{"formula": "CF2 adsorbed on the bare a-InGaZnO4 surface (a = amorphous)", "case": "molecular adsorbate, areal density 0.86 nm⁻²", "xc": "r²SCAN+rVV10", "remark": "one small patch, and a learned potential made the glass; at best metastable, as a reacted form is lower in r2SCAN+rVV10; a bond of the surface opens", "distortion energy of the surface on adsorption [eV]": 2.48, "adsorbate preparation energy [eV]": 0.25, "adsorbate-slab interaction energy, excluding deformation energies [eV]": -5.73, "dispersion component of the adsorption energy from the nonlocal correlation functional [eV]": -0.15, "ΔZPE_ads [eV]": 0.11, "maximum adsorbate vibrational wavenumber (harmonic approximation) [cm^-1]": 1136}
{"formula": "amorphous SiO2 with 4.1×10¹⁴ OH/cm²", "case": "reaction O-[C5H13O2Si]* + HfCl4 → O-HfCl3* + [C5H13O2Si]Cl at a full inhibitor layer of trimethoxy(propyl)silane (bound by Si(nPr)(OMe)3 + H* → SiC5H13O2* + CH4O; 2.8 per nm²), less one molecule per cell,, surface cell area 1.45 nm²", "xc": "optB88-vdW//r²SCAN+rVV10", "remark": "not checked against measurements; one patch of a glass that a learned potential made; the separated products may be too high; the slab has a lower form", "overall reaction energy, separated reactants to separated products [eV]": 0.08}